DFT results

With r2SCAN, we obtain for an In atom (neighbours O at 2.06, 2.10, 2.14, 2.17 and 2.50 Å; nearest metal In at 3.15 Å; 2.62 Å from the defect) at interstitial H (charge +1; as a hydroxyl; nearest metals Zn at 2.4 Å, In at 2.6 Å, In at 2.7 Å, In at 3.0 Å and In at 3.1 Å) in a-InZnO (In:Zn = 5:1) (remark: such values missed their lab check, which had only other elements; a learned potential made the glass; the sign means little, as η is near 1) a nuclear quadrupole interaction constant C_Q(¹¹⁵In) of 267 MHz and a η (EFG) of 0.97.
With LAK on r2SCAN geometries, we obtain for an In atom (neighbours O at 2.12, 2.20, 2.22, 2.26 and 2.44 Å; H at 1.81 Å; nearest metal Zn at 3.19 Å; 1.8 Å from the defect) at interstitial H (charge -1; as H on metal; nearest metals In at 1.8 Å, Zn at 2.2 Å, Zn at 2.5 Å, In at 2.7 Å and In at 3.0 Å) in a-InZnO (In:Zn = 2:1) (remark: such values missed their lab check, which had only other elements; a learned potential made the glass; usually not the lowest form at this charge; includes a lasting rearrangement of the glass) a nuclear quadrupole interaction constant C_Q(¹¹⁵In) of -307 MHz and a η (EFG) of 0.60.